Calculated properties

With DFT-PBEsol, we obtain for CaPb2Hf3O9 (Cmmm) (remark: doubtful) a hole eff. mass (directional harmonic avg.) of 1.642 m0. Calculations on LaTaO4 (Pbca) (+1.2% equibiaxial strain in (001)) with r2SCAN+SOC yield a hole eff. mass (directional harmonic avg.) of 0.914 m0, a strain energy per atom of 3.793 meV atom⁻¹ and an average in-plane normal stress (+ tensile, − compressive) of 3.514 GPa.